When interstitial Mn in Hg3BeSe4 (I-42m) is calculated with r²SCAN+rVV10 (remark: may include the filling of a band, with the framework broken), the Mn binding energy (one added atom) is -0.68 eV.
We ran r²SCAN on the point defect Mn_i in beta-CdP2 (remark: with the framework broken) and found that its Mn binding energy (one added atom) is -1.71 eV.